Computed values

Within r2SCAN, orthorhombic V₂GaSn₂ (#64) is found to have a density of states at the Fermi level of 0.30 per eV per atom. orthorhombic CoPt₃ (#25) was studied in r2SCAN, where its density of states at the Fermi level equals 1.06 per eV per atom. Within r2SCAN, tetragonal ScMgNb (#129) is found to have a density of states at the Fermi level of 0.70 per eV per atom. tetragonal TiMoGa₆ (#123) was studied in r2SCAN, where its density of states at the Fermi level equals 0.38 per eV per atom. trigonal La₂Au₆Ga (#164) was studied in r2SCAN, where its density of states at the Fermi level equals 0.40 per eV per atom. orthorhombic Cu₂ZrGe (#63) was studied in r2SCAN, where its density of states at the Fermi level equals 0.33 per eV per atom. trigonal Ca₃Ni₂Zn₂As₄ (#164) was studied in r2SCAN, where its density of states at the Fermi level equals 0.37 per eV per atom. tetragonal Rh₃SnB (#127) was studied in r2SCAN, where its density of states at the Fermi level equals 0.17 per eV per atom. Within r2SCAN, trigonal MnRh₃In₂ (#164) is found to have a density of states at the Fermi level of 0.22 per eV per atom. orthorhombic YRh₂In₅ (#71) was studied in r2SCAN, where its density of states at the Fermi level equals 0.37 per eV per atom. trigonal ScMgIn (#156) was studied in r2SCAN, where its density of states at the Fermi level equals 0.52 per eV per atom. Within r2SCAN, monoclinic Y₂WMoC₃ (#8) is found to have a density of states at the Fermi level of 0.38 per eV per atom.